r2SCAN+rVV10 with independent particles and HSE06's gap, at 589 nm gives PbF₄ (No. 141) (gap: HSE06, wavelength: 589, thickness: 500) a n at 589 nm of 1.77 and an optical birefringence at 589 nm of 0.065.
r2SCAN+rVV10 with independent particles and HSE06's gap, at 589 nm predicts that Tl₃TaS₄ (No. 217) (gap: HSE06, wavelength: 589, thickness: 500) has a n at 589 nm of 2.81 and an optical birefringence at 589 nm of 0.000.
r2SCAN+D3 with independent particles and HSE06's gap, at 589 nm gives HfTi₂N₃Br₃ (No. 59) (gap: HSE06, wavelength: 589, thickness: 500) a n at 589 nm of 2.80 and an optical birefringence at 589 nm of 0.708.
r2SCAN+D4 with independent particles and HSE06's gap, at 589 nm predicts that ScTeI (No. 59) (gap: HSE06, wavelength: 589, thickness: 500) has a n at 589 nm of 3.25 and an optical birefringence at 589 nm of 0.685.
r2SCAN+rVV10 with independent particles and HSE06's gap, at 589 nm predicts that Li₄Ca₃V₂N₆ (No. 12) (gap: HSE06, wavelength: 589, thickness: 500) has a n at 589 nm of 2.72 and an optical birefringence at 589 nm of 0.419.
r2SCAN+D4 with independent particles and HSE06's gap, at 589 nm gives GeSeS (Pm) (gap: HSE06, wavelength: 589, thickness: 500) a n at 589 nm of 2.70 and an optical birefringence at 589 nm of 0.042.
r2SCAN+rVV10 with independent particles and HSE06's gap, at 589 nm gives NaLiBe₂As₂ (No. 129) (gap: HSE06, wavelength: 589, thickness: 500) a n at 589 nm of 3.11 and an optical birefringence at 589 nm of 0.161.
an independent-particle absorption spectrum (r2SCAN+rVV10, shifted to HSE06's gap) predicts that K2Ta3Cl9 (C2/m) (gap: HSE06, wavelength: 589, thickness: 500) has a n at 589 nm of 3.70.